{"compound": "diffusion of the Si self-interstitial along the coincidence interface of tetragonal MoSi2(110) with N-terminated WC-type TaN(0001)", "system": "domain-matched at 4:9 surface unit cells, 0.1° twist, TaN carrying strains of 2.8% and 2.5%", "method": "r2SCAN meta-GGA", "remark": "this method missed its lab check; an idealized interface", "E_segr vs the same defect in bulk MoSi2 (<0 = bound) [eV]": -5.96}
{"compound": "diffusion of the interstitial F along the coincidence interface of tetragonal MoSi2(110) with Si-terminated 3C-SiC(111)", "system": "domain-matched at 4:9 surface unit cells, 0.1° twist, SiC carrying strains of -2% and -2.3%", "method": "DFT (PBEsol)", "remark": "the same calculation in r2SCAN missed its lab check; an idealized interface", "E_segr vs the same defect in bulk MoSi2 (<0 = bound) [eV]": -4.46}
{"compound": "diffusion of the Si self-interstitial along the (211) twin boundary in C11b MoSi2", "method": "DFT (PBEsol)", "remark": "not checked against measurements", "E_segr vs the same defect in bulk MoSi2 (<0 = bound) [eV]": -3.44}
{"compound": "diffusion of the interstitial C along the coincidence interface of tetragonal MoSi2(110) with Ru(0001)", "system": "7:19 surface cells in registry, relative rotation 4.2°, ruthenium strained by 1.6% and 1.3%", "method": "r2SCAN meta-GGA", "remark": "this method missed its lab check; an idealized interface", "E_segr vs the same defect in bulk MoSi2 (<0 = bound) [eV]": -3.51}
{"compound": "diffusion of the Mo self-interstitial along the coincidence interface of tetragonal MoSi2(110) with N-terminated wurtzite AlN(000-1)", "system": "matched at 4:9 surface cells, rotated by 0.1°, AlN strained by -2.8% and -3.1%", "method": "r2SCAN meta-GGA", "remark": "this method missed its lab check; an idealized interface; the defect's lowest form includes an antisite, and might come apart", "E_segr vs the same defect in bulk MoSi2 (<0 = bound) [eV]": -7.13}
{"compound": "diffusion of the interstitial N along the coincidence interface of tetragonal MoSi2(110) with Ti-terminated TiN(111)", "system": "domain-matched at 4:9 surface unit cells, 0.1° twist, TiN carrying strains of 0.9% and 0.6%", "method": "RPBE", "remark": "the same calculation in r2SCAN missed its lab check; an idealized interface", "E_segr vs the same defect in bulk MoSi2 (<0 = bound) [eV]": -3.35}